DFT results

product complex of the gas-phase ligand exchange Hf(N(CH3)2)3Cp + Al(CH3)3 → Hf(N(CH3)2)2(CH3)Cp + Al(N(CH3)2)(CH3)2, in the singlet electronic state by ωB97X-D3(BJ) → molar entropy at 298 K and 1 bar referenced to the isolated reactants -257.3 J/(mol K), N–Al bond length (additional bond between the reactants) 1.93 Å, MBO(N–Al) for the additional bond between reactants 1 and 2 0.60, Hirshfeld partial charge summed over the first reactant's atoms 0.31 e
an O vacancy with added N near the interface of GeO2 on Ge(001), 0.4 Å into the amorphous GeO2 from interface 1 by HISS (remark: one site in one model; a metastable level in HSE06; the same calculation in HSE06 missed its lab check) → Fermi energy relative to the Ge VBM at which charge states +1 and 0 are equally stable 0.19 eV, Fermi energy relative to the Ge VBM at which charge states 0 and -1 are equally stable 0.14 eV
first intermediate of F⁻ attack on the Si-O bond of the SiO$_{2}$ cluster model Si(OH)F$_{2}$-OSiH$_{3}$ in aqueous solution, 4 further explicit waters, etchant at 1 mol/L, associative path; at this point: adduct by B3LYP-D4/C-PCM → Si(central)–O(leaving) bond length 1.662 Å
Ta–O bond cleavage in TaO(OH)$_{2}$-OTaO(OH)$_{2}$ (a cluster model of Ta$_{2}$O$_{5}$) by H$_{3}$PO$_{4}$ in aqueous solution, with 2 extra explicit water molecules and 1 M etchant, route where the new group first attaches to the metal by LC-ωPBE-D3(BJ)/SMD//B3LYP-D4 (remark: this method missed its lab check; includes the metal's uptake of water; the metal may hold too few waters; forms with a further bridge, which can be much lower, were left out) → ΔG of the product complex vs. separated reactants (25 °C) -70.5 kJ mol⁻¹